Within PBEsol with the coupling to phonons, γ-TiAl [#123] is found to have a Sommerfeld coefficient of 5.87 mJ/(mol K²).

Within PBEsol with the coupling to phonons, Th₂CN [#166] is found to have a Sommerfeld coefficient of 4.77 mJ/(mol K²).